Calculated properties

compound & system & functional & remark & isotropic ⁷⁵As hyperfine coupling a [MHz] & axial ⁷⁵As hyperfine coupling b (A∥ = a + 2b) [MHz] \\
\hline
zincblende GaAs & Os$_{\mathrm{Ga}}$, charge 0, spin 1/2, about C3v symmetry, nucleus: As with 1 Os at 2.40 Å and 3 Ga at 2.46 Å, 2.4 Å from the atom with the most spin & HSE06 & sensitive to the k-mesh; the isotropic part lacks core polarization; in a test radical the isotropic part was over 25% off the all-electron value & 129 & 19.8 \\